Simulation summary

Compound & Space group & Method & Calculated band gap [eV] \\
\hline
CaMg6Lu & P-6m2, #187 & hybrid DFT (HSE06) & 0.00 \\